Simulation summary

Task: estimate the HSE06 (VASP, unrelaxed) result for substitutional Ga on Si site 5 (7 Ti and 1 Si neighbors) in the film of the amorphous Ti$_{0.50}$Si$_{0.50}$/Si contact (sample 9).
Answer: segregation energy from the bulk -0.697 eV and shift of the electron barrier 0.0573 eV

Task: estimate the r2SCAN (our DFT code, on a learned potential's structure, coarse mesh) result for the C-doped Ru (11$\bar{2}$3) GB (interstitial site 1).
Answer: segregation energy per defect -1.17 eV and boundary energy 1.26 J/m²